{"compound": "wurtzite gallium nitride", "system": "Zn atom occupying a Ga lattice site paired with Be in an interstitial position (Zn_Ga–Beᵢ), lowest-energy configuration for each charge state", "method": "r2SCAN", "remark": "not checked against measurements", "lowest eigenvalue of the elastic dipole tensor in charge state +1, with the Fermi level at the VBM (positive for lattice expansion) [eV]": 6.6, "second-largest principal value of the elastic dipole tensor Pij at q = +1 with the Fermi level at the valence band edge (positive sign for expansion) [eV]": 7.5, "largest principal value of the elastic dipole tensor in charge state +1 with the Fermi level at the VBM (positive for lattice expansion) [eV]": 10.7}
{"compound": "zinc-blende gallium phosphide", "space_group": "F-43m, No. 216", "system": "Ag atom occupying a Ga lattice site (Ag_Ga), lowest-energy configuration for each charge state", "method": "HSE06", "remark": "the spin is unsure; not checked against measurements", "minimum principal component of the elastic dipole tensor for q = 0 (positive = expansive) [eV]": -0.2, "second-largest principal component of the elastic dipole tensor for charge state 0 (positive if the defect expands the lattice) [eV]": 0.7, "P1 in the 0 charge state (elastic dipole principal values ordered P1 ≥ P2 ≥ P3, positive for dilatation of the crystal) [eV]": 7.2}
{"compound": "α-quartz silica", "system": "S atom occupying an O lattice site paired with Cu in an interstitial position (S_O–Cuᵢ), lowest-energy configuration for each charge state", "method": "HSE06", "remark": "not checked against measurements", "lowest eigenvalue of the elastic dipole tensor in charge state +1, with the Fermi level at the VBM (positive for lattice expansion) [eV]": 1.2, "second-largest principal value of the elastic dipole tensor Pij at q = +1 with the Fermi level at the valence band edge (positive sign for expansion) [eV]": 5.6, "largest principal value of the elastic dipole tensor in charge state +1 with the Fermi level at the VBM (positive for lattice expansion) [eV]": 10.4}
{"compound": "bixbyite In2O3", "space_group": "Ia-3", "system": "N on O's site next to Sn on In's site, in its lowest form at each charge", "method": "HSE06", "remark": "the supercell may bias an open shell's anisotropy; not checked against measurements", "lowest eigenvalue of the elastic dipole tensor in charge state +1, with the Fermi level at the VBM (positive for lattice expansion) [eV]": -1.2, "second-largest principal value of the elastic dipole tensor Pij at q = +1 with the Fermi level at the valence band edge (positive sign for expansion) [eV]": 0.2, "largest principal value of the elastic dipole tensor in charge state +1 with the Fermi level at the VBM (positive for lattice expansion) [eV]": 2.0}
{"compound": "w-aluminum nitride", "system": "Li atom occupying an Al lattice site paired with a Mg atom occupying an Al lattice site (Li_Al–Mg_Al), lowest-energy configuration for each charge state", "method": "DD-r2SCAN", "remark": "the spin is unsure; not checked against measurements", "minimum principal component of the elastic dipole tensor for q = 0 (positive = expansive) [eV]": 8.9, "second-largest principal component of the elastic dipole tensor for charge state 0 (positive if the defect expands the lattice) [eV]": 15.0, "P1 in the 0 charge state (elastic dipole principal values ordered P1 ≥ P2 ≥ P3, positive for dilatation of the crystal) [eV]": 15.5}
{"compound": "α-alumina", "space_group": "R-3c, No. 167", "system": "Hf atom occupying an Al lattice site paired with a La atom occupying an Al lattice site (Hf_Al–La_Al), lowest-energy configuration for each charge state", "method": "DD-r2SCAN", "remark": "not checked against measurements", "lowest eigenvalue of the elastic dipole tensor in charge state +1, with the Fermi level at the VBM (positive for lattice expansion) [eV]": 40.7, "second-largest principal value of the elastic dipole tensor Pij at q = +1 with the Fermi level at the valence band edge (positive sign for expansion) [eV]": 53.7, "largest principal value of the elastic dipole tensor in charge state +1 with the Fermi level at the VBM (positive for lattice expansion) [eV]": 53.7}
{"compound": "ordered Hf₀.₅Zr₀.₅O₂", "space_group": "Pc, No. 7", "system": "F atom occupying an O lattice site paired with a Ta atom occupying a Hf lattice site (F_O–Ta_Hf), ordered alloy, ground-state structure in each charge state", "method": "DD-r2SCAN", "remark": "the pair may not be bound; not checked against measurements", "lowest eigenvalue of the elastic dipole tensor in charge state +2, with the Fermi level at the VBM (positive for lattice expansion) [eV]": -8.0, "second-largest principal value of the elastic dipole tensor Pij at q = +2 with the Fermi level at the valence band edge (positive sign for expansion) [eV]": -2.9, "largest principal value of the elastic dipole tensor in charge state +2 with the Fermi level at the VBM (positive for lattice expansion) [eV]": 3.3}
{"compound": "monoclinic HfO2", "space_group": "P21/c", "system": "Sr on Hf's site next to Ta on Hf's site, in its lowest form at each charge", "method": "r2SCAN", "remark": "not checked against measurements", "lowest eigenvalue of the elastic dipole tensor in charge state -1, with the Fermi level at the VBM (positive for lattice expansion) [eV]": 7.8, "second-largest principal value of the elastic dipole tensor Pij at q = -1 with the Fermi level at the valence band edge (positive sign for expansion) [eV]": 13.2, "largest principal value of the elastic dipole tensor in charge state -1 with the Fermi level at the VBM (positive for lattice expansion) [eV]": 19.2}
{"compound": "zinc-blende ZnSe", "space_group": "F-43m", "system": "In on Zn's site next to a vacancy of Se, in its lowest form at each charge", "method": "HSE06", "remark": "the pair may not be bound; not checked against measurements", "lowest eigenvalue of the elastic dipole tensor in charge state +3, with the Fermi level at the VBM (positive for lattice expansion) [eV]": 15.8, "second-largest principal value of the elastic dipole tensor Pij at q = +3 with the Fermi level at the valence band edge (positive sign for expansion) [eV]": 16.1, "largest principal value of the elastic dipole tensor in charge state +3 with the Fermi level at the VBM (positive for lattice expansion) [eV]": 16.1}
{"compound": "4H-silicon carbide", "space_group": "P6₃mc, No. 186", "system": "As atom occupying a Si lattice site paired with a vanadium atom occupying a Si lattice site, lowest-energy configuration for each charge state", "method": "DD-r2SCAN", "remark": "not checked against measurements", "minimum principal component of the elastic dipole tensor for q = 0 (positive = expansive) [eV]": 9.3, "second-largest principal component of the elastic dipole tensor for charge state 0 (positive if the defect expands the lattice) [eV]": 12.8, "P1 in the 0 charge state (elastic dipole principal values ordered P1 ≥ P2 ≥ P3, positive for dilatation of the crystal) [eV]": 13.0}
{"compound": "cubic indium phosphide", "space_group": "F-43m, No. 216", "system": "P-on-In antisite paired with a Se atom occupying a P lattice site (P_In–Se_P), lowest-energy configuration for each charge state", "method": "DD-r2SCAN", "lowest eigenvalue of the elastic dipole tensor in charge state +1, with the Fermi level at the VBM (positive for lattice expansion) [eV]": -5.9, "second-largest principal value of the elastic dipole tensor Pij at q = +1 with the Fermi level at the valence band edge (positive sign for expansion) [eV]": -5.9, "largest principal value of the elastic dipole tensor in charge state +1 with the Fermi level at the VBM (positive for lattice expansion) [eV]": 11.5}
{"compound": "face-centered cubic platinum", "system": "substitutional S (S_Pt)", "method": "RPBE", "remark": "the same calculation in PBEsol missed its lab check", "algebraically smallest eigenvalue of Pij, the elastic dipole tensor (positive if the crystal expands) [eV]": 3.9, "intermediate eigenvalue of the elastic dipole tensor (positive for lattice expansion) [eV]": 5.4, "largest eigenvalue of the defect force-dipole tensor (positive when the defect expands the lattice) [eV]": 5.4}
{"compound": "cubic Y2O3", "space_group": "Ia-3", "system": "Al on Y's site next to F on O's site, in its lowest form at each charge", "method": "r2SCAN", "remark": "not checked against measurements", "lowest eigenvalue of the elastic dipole tensor in charge state +1, with the Fermi level at the VBM (positive for lattice expansion) [eV]": -13.7, "second-largest principal value of the elastic dipole tensor Pij at q = +1 with the Fermi level at the valence band edge (positive sign for expansion) [eV]": -13.0, "largest principal value of the elastic dipole tensor in charge state +1 with the Fermi level at the VBM (positive for lattice expansion) [eV]": -9.7}
{"compound": "wurtzite beryllium oxide", "system": "Sb in an interstitial position (Sbᵢ), at the global minimum of its migration energy profile", "method": "PBEsol", "remark": "a rival form or path lies close; not checked against measurements", "lowest eigenvalue of the elastic dipole tensor in charge state -1, with the Fermi level at the VBM (positive for lattice expansion) [eV]": 35.2, "second-largest principal value of the elastic dipole tensor Pij at q = -1 with the Fermi level at the valence band edge (positive sign for expansion) [eV]": 46.5, "largest principal value of the elastic dipole tensor in charge state -1 with the Fermi level at the VBM (positive for lattice expansion) [eV]": 62.1}
{"compound": "MgO", "space_group": "Fm-3m", "system": "F on O's site next to a vacancy of O, in the lowest form on its migration path", "method": "r2SCAN", "remark": "the pair may not be bound; not checked against measurements", "lowest eigenvalue of the elastic dipole tensor in charge state +3, with the Fermi level at the VBM (positive for lattice expansion) [eV]": 9.1, "second-largest principal value of the elastic dipole tensor Pij at q = +3 with the Fermi level at the valence band edge (positive sign for expansion) [eV]": 12.0, "largest principal value of the elastic dipole tensor in charge state +3 with the Fermi level at the VBM (positive for lattice expansion) [eV]": 12.0}
{"compound": "CuAu-I ordered In₀.₅Ga₀.₅As", "system": "S atom occupying an As lattice site (S_As), ordered alloy, ground-state structure in each charge state", "method": "HSE06", "remark": "not checked against measurements", "lowest eigenvalue of the elastic dipole tensor in charge state +1, with the Fermi level at the VBM (positive for lattice expansion) [eV]": -2.5, "second-largest principal value of the elastic dipole tensor Pij at q = +1 with the Fermi level at the valence band edge (positive sign for expansion) [eV]": -0.3, "largest principal value of the elastic dipole tensor in charge state +1 with the Fermi level at the VBM (positive for lattice expansion) [eV]": 0.7}